Within DFT-r2SCAN, Pb4Zr3TiO12 (PZT 75/25) (space group Cm) is found to have a hole mass along the b-axis of 0.68 m0, a hole effective mass at 3° from the normal to the bc plane of 0.84 m0 and a hole effective mass mh* at 3° from [001] of 1.6 m0. the Fe-Rh compound Fe3Rh13 (space group Amm2) was studied in DFT-r2SCAN, where its net magnetic moment μ equals 0.0 μ_B/atom. LiYbGaF6 (lithium ytterbium gallium fluoride) (space group P-31c) was studied in DFT-r2SCAN, where its Ga 4p orbital occupancy per atom equals 0.6, its occupied Ga 4p band center relative to the Fermi level equals -10.18 eV, its F 2p orbital occupancy per atom equals 5.5 and its occupied F 2p band center relative to the Fermi level equals -8.68 eV. Within DFT-r2SCAN, Sr2CeIrO6 (space group P21/c) is found to have an ε′(633 nm) of 3.7 and an imaginary part of the dielectric constant at a wavelength of 633 nm of 4.0. Within DFT-r2SCAN, Ba4Ca3Mg (space group P4/mmm) is found to have a ⟨q_Bader⟩(Ba) of 0.71 e, a ⟨q_Bader⟩(Ca) of -0.55 e and a ⟨q_Bader⟩(Mg) of -1.18 e. Fr3IBr2 (space group P-3m1) was studied in r2SCAN+rVV10, where its electron effective mass for density of states calculations equals 0.33 m0, its effective DOS Nc (T = 300 K) equals 4.8e+18 per cm³, its CB1–CB2 separation equals 1.38 eV, its mh equals 10 m0, its DOS effective mass m*_DOS (holes) equals 13 m0 and its effective density of states for holes at T = 300 K equals 1.1e+21 per cm³. Within DFT-r2SCAN, the Ag-Ga-Sn compound Ag2Ga3Sn (space group Cmcm) is found to have a ⟨q_Bader⟩(Ag) of -0.28 e, a ⟨q_Bader⟩(Ga) of 0.11 e and a ⟨q_Bader⟩(Sn) of 0.21 e. the Sr-Pd-Sn compound SrPd2Sn2 (space group I4/mmm) was studied in DFT-r2SCAN, where its plasma frequency equals 5.41 eV, its vF,rms equals 7.16 ×10⁵ m/s, its ρ0λ product equals 12.5 ×10⁻¹⁶ Ω m², its lowest free-carrier plasma energy equals 5.33 eV, its plasma frequency along the direction where it is highest equals 5.55 eV and its ρλ product along the best axis equals 12.1 ×10⁻¹⁶ Ω m².